First-principles data

rev-vdW-DF2 predicts that solid Fe(C14H14O2) (C14H14O2 has SMILES c1cc2[c-](c1)COCc1ccc[c-]1COC2) (molecular crystal, space group P21/c, Z = 8 in the primitive cell) has a d_avg(Fe–C) of 2.024 angstrom, a closest intermolecular O···H contact of 2.31 angstrom, a closest intermolecular C···H contact of 2.65 angstrom, a closest intermolecular H···H contact of 2.15 angstrom and a closest intermolecular Fe···C contact of 4.08 angstrom.